{"compound": "N dangling bond (backed by three Ga) near the interface of SiO2 on the polar faces of GaN", "system": "1.0 Å into the GaN from interface 2, the N face, (000-1), of GaN against SiO2, total charge +1, reaction: N-H + H on an anion → bare N + H2", "method": "HISS", "remark": "one path at one site in one model; not checked against measurements", "initial state (IS) energy with the zero set at the noninteracting neutral dangling bond, gas-phase H2 and GaN valence-band-edge hole [eV]": -5.29}
{"compound": "near-interface Zn_Al in an a-Al2O3/a-InGa3Zn2O8 stack", "system": "4.8 Å into the amorphous Al2O3 from interface 2, at a site bonded to 5 O, Fermi level at the VBM of amorphous InGa3Zn2O8, against hcp Zn and fcc Al", "method": "HSE06", "remark": "one site in one model; a hybrid's energy for a metal is a doubtful reference; not checked against measurements", "E_form(q = -1) [eV]": 6.83}
{"compound": "aqueous cleavage of the Si-O bond of Si(OH)3-OGe(OH)3 (a cluster model of SiGe's oxide) by HF with H3PO4", "system": "3 additional explicit water molecules, 1 M preassociated etchant, associative pathway", "method": "ωB97M-V/SMD//B3LYP-D4", "remark": "this method missed its lab check", "relative free energy of the product complex (PC) at 25 °C, with the sum of the isolated reactants set to zero [kJ/mol]": -5.2}
{"compound": "2-atom Ru cluster on the bare GaAs(110) surface", "system": "lowest energy found, reactions with the surface allowed", "method": "r2SCAN+rVV10", "remark": "an atom lies within the surface; it reacts with the surface, and a lower structure may well be missing", "cluster charge by Bader (QTAIM) partitioning [e]": -0.44, "cluster adhesion energy referenced to the unrelaxed gas-phase cluster in its supported shape (positive means bound) [eV]": 8.62}
{"compound": "Ca/Nb co-substituted wurtzite GaN with cation-site fractions of 25% Ca and 12.5% Nb", "system": "no applied stress, one quasirandom Ga30Ca12Nb6N48 supercell, single-domain homogeneous reversal by way of the h-BN-type structure", "method": "PBEsol", "remark": "not checked against measurements", "barrier height for polarization switching [meV per formula unit]": 190.5, "energy difference between the reversed and initial states at fixed dopant positions [meV per formula unit]": 11.6, "half of the polarisation reversal 2P_s along the c-axis [μC/cm²]": 116.5}
{"compound": "wurtzite beryllium monoxide", "system": "B–B complex (B_Be–B_Be), charge -1, C1 symmetry, atom: the defect's B with the shorter distance to its nearest O, with 3 O and 1 B as neighbours", "method": "r²SCAN", "highest local vibrational mode (LVM) frequency with only this atom allowed to move [cm⁻¹]": 976, "single-atom vibrational frequency along the axis of intermediate stiffness with all other atoms frozen [cm⁻¹]": 783, "lowest vibrational wavenumber from the single-atom partial Hessian (all other atoms frozen) [cm⁻¹]": 677}
{"compound": "the reaction H2* → 2 H* on Mo(110) precovered with 1.8 CH2CHCHCH2 per nm²", "system": "1.12 nm² cell", "method": "optB88-vdW//rev-vdW-DF2", "remark": "the same calculation in rev-vdW-DF2 missed its lab check on clean surfaces' barriers; the layer has a lower arrangement that the search missed; the clean surface's value is doubtful", "ETS(covered) − ETS(clean), both relative to the gas phase [eV]": 0.02}
{"compound": "amorphous Ga-Zn oxide (Ga:Zn = 2:1)", "system": "Ga atom (neighbours O at 1.86, 1.88 and 1.94 Å; H at 1.56 Å; nearest metal Ga at 3.13 Å; 1.56 Å from the defect) at an O vacancy holding one H (charge -1; as H on metal; the missing O was bonded to 3 Ga; nearest metals Ga at 1.5 Å, Ga at 1.7 Å, Ga at 2.1 Å, Zn at 3.6 Å and Ga at 3.6 Å)", "method": "r2SCAN ΔSCF", "remark": "not checked against measurements; a learned potential made the glass; metals trap two of the electrons; without the cell's charged background, about 0.2 eV higher per unit of positive charge", "core-electron binding energy shift ΔCEBE of Ga 2p from the Ga mean in the defect-free film [eV]": -0.18}
{"compound": "amorphous In-Ga-Zn oxide (In:Ga:Zn = 3:1:2)", "system": "Ga atom (bonded to 4 O; 3.51 Å from the defect) at an O vacancy (charge +2; the missing O was bonded to 4 In; nearest metals In at 2.3 Å, In at 2.4 Å, In at 2.5 Å, In at 2.6 Å and Ga at 3.5 Å)", "method": "LAK on r2SCAN geometries", "remark": "such values missed their lab check; a learned potential made the glass; the sign means little, as η is near 1", "nuclear quadrupole coupling constant C_Q of ⁷¹Ga [MHz]": 15.1}
{"compound": "the aqueous cleavage of the Sc-N bond of Sc(OH)2(H2O)-NHSc(OH)2(H2O) (a cluster model of ScN) by water", "system": "3 further explicit waters, in pure water, hydrolysis", "method": "ωB97M-V/C-PCM//B3LYP-D4", "remark": "this method missed its lab check; includes the metal's uptake of water; the metal may hold too few waters; forms with a further bridge, which can be much lower, were left out", "relative free energy of the product complex (PC) at 25 °C, with the sum of the isolated reactants set to zero [kJ/mol]": -147.8}
{"compound": "dication [V(C2H5NO2)(OH)(H2O)4]²⁺ in water", "system": "octahedral, triplet, ligand bound by 1 carboxyl O, protonated at amine N; ligand, in any protonation state: glycinate", "method": "ωB97M-V/SMD//B3LYP-D4 with no outer waters", "Wiberg bond order of the V–O(carboxyl) bond": 0.44, "V–OH Wiberg bond index": 0.90, "lowest V–O(H2O) WBI": 0.26, "greatest V–Ow Wiberg index among the water ligands": 0.32}
{"compound": "amorphous Ga2O3", "system": "Ga atom (bonded to 4 O at 1.80 to 1.86 Å), defect-free, quenched sample 7", "method": "HSE06 on r2SCAN geometries", "remark": "such values missed their lab check; a learned potential made the glass", "nuclear quadrupole coupling constant C_Q of ⁷¹Ga [MHz]": -18.3}